{"compound": "diamond-cubic germanium", "space_group": "Fd-3m", "system": "substitutional Fe (FeGe), at the measured lattice, charge -2, spin 2, about D2d symmetry, nucleus: Ge with 4 Ge at 2.44 to 2.46 Å, 3.97 Å from the atom with the most spin, mean of 8 alike", "method": "HSE06 hybrid DFT", "remark": "the isotropic part lacks core polarization", "principal ⁷³Ge hyperfine value (smallest in size) [MHz]": -3.25, "principal ⁷³Ge hyperfine value (middle in size) [MHz]": -3.27, "principal ⁷³Ge hyperfine value (largest in size) [MHz]": -3.83}
{"compound": "zinc-blende SiGe", "system": "Co substituting for Si (CoSi), an ordered alloy, charge 0, spin 1/2, about C3v symmetry, nucleus: Ge with 4 Si at 2.39 to 2.40 Å, 6.05 Å from the atom with the most spin, mean of 3 alike", "method": "HSE06 hybrid DFT", "remark": "may be spin-contaminated; the isotropic part lacks core polarization", "principal ⁷³Ge hyperfine value (smallest in size) [MHz]": -4.43, "principal ⁷³Ge hyperfine value (middle in size) [MHz]": -4.71, "principal ⁷³Ge hyperfine value (largest in size) [MHz]": -6.52}